DFT results

According to HSE06, AlAsO4 (space group I-4) has a calculated bandgap of 6.51 eV.
According to PBEsol, In3P2Sb (space group I-4m2, No. 119) (remark: doubtful: the k-mesh, or the interpolation on it, may be too coarse) has a softest optical mode frequency at q = 0 (negative if unstable) of 38.96 cm⁻¹.
At the PBEsol+D3(BJ) level, Sb2N2TeSe (space group P-1) (remark: doubtful: it includes the strain energy of another functional's geometry) shows a ΔEf of 0.11 eV atom⁻¹.
At the SCAN level, CaSr3Se8 (space group P2, No. 3) shows a calculated bandgap of 0.88 eV.
At the N12 level, Pt2PdFe (space group P4/mmm, No. 123) (+1.5% uniaxial strain along [110], other dimensions held) shows a calculated bandgap of 0.00 eV.
At the PBEsol level, Co2SiGe2 (space group P-3m1) shows a calculated bandgap of 0.00 eV.
At the HSE06 level, Al3GaP2As2 (space group R3m, No. 160) (on the lattice of GaAl3P2Sb2) shows a calculated min. direct gap of 1.603 eV.
According to HISS, AlZn3 (space group C2/m, No. 12) (+2% biaxial strain in the (010) plane) (remark: doubtful: the k-mesh, or the interpolation on it, may be too coarse) has a volume of 15.4 A^3/atom.
At the PBEsol level, Al6CuTi (space group P4/mmm, No. 123) shows a density of states within about 0.2 eV of the Fermi energy of 0.550 states/eV per atom, an elastic stiffness coefficient c11 of 175.3 GPa, an elastic stiffness coefficient c12 of 78.64 GPa, an elastic stiffness coefficient c13 of 69.08 GPa, an elastic stiffness coefficient c33 of 168.1 GPa and an elastic stiffness coefficient c44 of -7.55 GPa.
At the PET-MAD-S 1.6 (machine-learned potential) level, SnInI2Br (space group Cm, No. 8) shows a ΔEf of -0.73 eV atom⁻¹.
According to HSE06, Ga2Al2PN3 (space group R3m) has a calculated bandgap of 0.00 eV.
At the HISS+SOC level, Co2HfSi2 (space group I4/mmm) shows a density of states within about 0.2 eV of the Fermi energy of 0.261 states/eV per atom.
At the HSE06 level, Cu3MnAu8 (space group C2/m, No. 12) (remark: doubtful: the cell and its end members may not have kept one structure) shows a mixing energy relative to Au2Cu and Au2Mn in the I4/mmm structure of 10.98 meV/atom.
According to PBEsol, Zn4CdSTe4 (space group I-4, No. 82) (on the lattice of MgZn4STe4) has a softest optical mode frequency at q = 0 (negative if unstable) of 55.55 cm⁻¹.
At the PET-OMAD-S (machine-learned potential) level, AlGaIr2 (space group P4/mmm, No. 123) (remark: without LO-TO splitting) shows a highest phonon wavenumber at q = 0 (without LO–TO splitting) of 361 cm⁻¹.
According to r²SCAN, V2HgO6 (space group C2/m, No. 12) has a crystallographic density Dx of 5.521 g/cm3, an average nearest-neighbour interatomic distance of 1.748 angstrom, a b of 3.616 angstrom, a c of 6.867 angstrom and a mean distance d_avg of the 6 nearest atoms from the Hg site of 2.404 angstrom.